Simulation summary

crystal; system; theory; remark; activation barrier from the adsorbed reactant [eV]
reaction HCOOH* → HCO* + OH* on Ru(0001) precovered with 1.3 (EtCp) per nm²; 1.59 nm² of surface per periodic cell; rev-vdW-DF2; this method missed its lab check on clean surfaces' barriers; 0.18